Computed values

DFT (LDA) gives the WTiC₂ (101̄0) surface [R3̄m, No. 166] (d_slab = 3.5 Å) a density of states N(E) averaged over approximately EF ± 0.2 eV of 0.554 states/eV per atom.

DFT (r2SCAN) predicts that the L21 Co₂CrSi (110) surface (d_slab = 8.0 Å) has a density of states N(E) averaged over approximately EF ± 0.2 eV of 0.715 states/eV per atom, a spin polarisation in the vicinity of the Fermi level of 57.37 % and a maximum site-projected spin moment of 2.822 Bohr magnetons.

DFT (LDA) predicts that the Ta₃CN₂ (010) surface [Amm2, No. 38] (d_slab = 18.3 Å) has a density of states N(E) averaged over approximately EF ± 0.2 eV of 0.356 states/eV per atom.

optB88-vdW gives the NiCu₅ (010) surface [Cmmm, No. 65] (d_slab = 21.2 Å) a density of states N(E) averaged over approximately EF ± 0.2 eV of 0.384 states/eV per atom.

DFT (PBEsol) predicts that the ordered MoAs₀.₅P₀.₅ (100) surface [Pmn2₁, No. 31] (d_slab = 4.9 Å) has a density of states N(E) averaged over approximately EF ± 0.2 eV of 0.598 states/eV per atom.

RPBE predicts that ordered In₀.₅Ga₀.₅Te [R3̄m, No. 166] has a density of states N(E) averaged over approximately EF ± 0.2 eV of 0.422 states/eV per atom and a mean carrier speed at the Fermi energy of 9.160 10⁵ m/s.

DFT (LDA) gives the TiNiSi₂ (100) surface [Pmmn, No. 59] (d_slab = 7.7 Å) a density of states N(E) averaged over approximately EF ± 0.2 eV of 0.551 states/eV per atom.

DFT (PBE) gives the HfZr₂CN₂ (001) surface [Immm, No. 71] (d_slab = 9.8 Å) a density of states N(E) averaged over approximately EF ± 0.2 eV of 0.400 states/eV per atom.

DFT (PBEsol) predicts that the β-tungsten diphosphide (010) surface (d_slab = 22.3 Å) has a density of states N(E) averaged over approximately EF ± 0.2 eV of 0.288 states/eV per atom.

DFT (r2SCAN) predicts that the ordered Si₁.₅Ge₀.₅C (100) surface [I4̄m2, No. 119] (d_slab = 9.8 Å) has a density of states N(E) averaged over approximately EF ± 0.2 eV of 0.125 states/eV per atom.

LDA+SOC predicts that L12 ScPt₃ [Pm3̄m, No. 221] has a density of states N(E) averaged over approximately EF ± 0.2 eV of 0.716 states/eV per atom and a mean carrier speed at the Fermi energy of 3.634 10⁵ m/s.

DFT (LDA) predicts that iron oxychloride (FeOCl) [Pmmn, No. 59] (remark: not the ground state) has a density of states N(E) averaged over approximately EF ± 0.2 eV of 1.234 states/eV per atom, a spin polarisation in the vicinity of the Fermi level of -45.70 % and a maximum site-projected spin moment of 3.073 Bohr magnetons.